DFT results

At the rev-vdW-DF2 level, the surface reaction MoNBr(ads) → MoBr(ads) + N(ads) on the Mo/N termination of β-Mo2N(001) (remark: the surface itself rearranges) shows a Mo-N distance in the transition state (breaking bond) of 2.80 Å, a magnitude of the transition state's imaginary frequency (rigid slab) of 69 cm-1, a net Bader charge on the adsorbate in the transition state of -1.07 e and a zero-point correction to the forward barrier of -0.04 eV. According to rev-vdW-DF2, the reaction Mo((CH3)3CN)2(N(CH3)2)* → Mo((CH3)3CN)2* + N(CH3)2* on Mo(321) has a Mo-N distance in the transition state (breaking bond) of 3.05 Å, a magnitude of the transition state's imaginary frequency (rigid slab) of 181 cm-1, a net Bader charge on the adsorbate in the transition state of -1.56 e and a zero-point correction to the forward barrier of -0.06 eV.